Simulation summary

In₂Ga₄P₃Sb₃ (P3m1), neutral P-site vacancy (next to 1 Ga and 3 In), pure-element reservoirs, 48-atom supercell / r²SCAN+rVV10 / defect formation energy: 2.68 eV
Cs₂Li₄AsSb (Pmm2), neutral O interstitial defect, pure-element reservoirs, 32-atom supercell / r²SCAN+D3(BJ) (remark: doubtful: it includes the strain energy of another functional's geometry) / defect formation energy: -2.62 eV
ScRu₃Sn₂ (P-3m1), neutral Sc antisite on the Sn site (site 1 of 3), pure-element reservoirs, 36-atom supercell / r²SCAN-L (remark: doubtful: it includes the strain energy of another functional's geometry) / defect formation energy: -0.03 eV
Mg₇TiH₁₆ (Fm-3m), neutral native Mg interstitial, pure-element reservoirs, 24-atom supercell / DFT-LDA (remark: doubtful: it includes the strain energy of another functional's geometry) / defect formation energy: 3.42 eV
La₂IrAu₃Ga₄ (P-4m2), neutral Au-site vacancy (5-fold site), pure-element reservoirs, 30-atom supercell / DFT (PBEsol) / defect formation energy: 1.79 eV
NbCo₂Al₃ (P4/mmm), neutral Al-site vacancy (4-fold site), pure-element reservoirs, 24-atom supercell / DFT (PBEsol) (remark: doubtful) / defect formation energy: 3.15 eV
In₃GaAl₂N₆ (R3), neutral Al antisite on the In site, pure-element reservoirs, 24-atom supercell / DFT (PBEsol) / defect formation energy: -3.16 eV
Ca₂RhPdSn₄ (Amm2), neutral Sn antisite on the Pd site, pure-element reservoirs, 32-atom supercell / SevenNet-0 (machine-learned potential) (remark: doubtful: it relaxed to a cell whose proportions differ from the given one's by over 8%) / defect formation energy: 1.38 eV
Au8AgIn2 (Immm), neutral Ag interstitial, 33-atom cell, from the pure elements / DFT (PBEsol) / defect formation energy: 0.06 eV
Sr₂MgAu₃Ga₄ (P-4m2), neutral native Mg interstitial, pure-element reservoirs, 30-atom supercell / r2SCAN meta-GGA (remark: doubtful: it includes the strain energy of another functional's geometry) / defect formation energy: 2.05 eV
NaCuClI (P3m1), neutral Cu-site vacancy, pure-element reservoirs, 36-atom supercell / DFT (PBEsol) / defect formation energy: -0.21 eV
Cs2As3 (Fmmm), neutral F interstitial, 30-atom cell, Cs-rich / r²SCAN+D4 (remark: doubtful: it includes the strain energy of another functional's geometry) / defect formation energy: -3.47 eV
Mg₃Zn₂Sn (P4/mmm), neutral Mg antisite on the Sn site, pure-element reservoirs, 54-atom supercell / r²SCAN+rVV10 (remark: doubtful) / defect formation energy: 0.13 eV
Mn₇Fe (Fm-3m), neutral Mn-site vacancy (next to 12 Mn), 32-atom supercell, Fe-rich conditions / MACE-MPA-0 (machine-learned potential) / defect formation energy: 1.96 eV
BaCu₂Al₃ (P6/mmm), neutral Cu-site vacancy, pure-element reservoirs, 36-atom supercell / PET-OMat-S (machine-learned potential) / defect formation energy: 0.85 eV
Ti₂Ni₂Ga (P4/mbm), neutral Ni-site vacancy, pure-element reservoirs, 30-atom supercell / PET-OMat-S (machine-learned potential) / defect formation energy: 1.05 eV